Computed values

Q: What does rev-vdW-DF2 give for the reaction (CH3)2NNH2* → N(CH3)2* + NH2* on Ru(0001) precovered with 1.3 dmpd per nm² (1.59 nm² cell, dmpd: 2,4-dimethylpentadienyl)?
A: The N–N distance at the transition state (breaking bond) is 1.86 Å, the imaginary frequency of the transition state (magnitude, rigid slab) is 399 cm^-1, the Bader charge on the adsorbate in the transition state (net) is -0.13 e and the zero-point energy correction to the forward activation energy is -0.09 eV.

Task: estimate the rev-vdW-DF2 result for the splitting of surface-bound N2H4 into 2 surface-bound NH2 fragments on the (321) face of molybdenum already carrying 12.6 NH per square nanometer (surface cell area 1.11 nm²) (remark: the barrier may be too high, as the path starts above the reactants' lowest state).
Answer: N–N distance at the transition state (breaking bond) 1.76 Å, imaginary frequency of the transition state (magnitude, rigid slab) 545 cm^-1, Bader charge on the adsorbate in the transition state (net) -0.18 e and zero-point energy correction to the forward activation energy -0.05 eV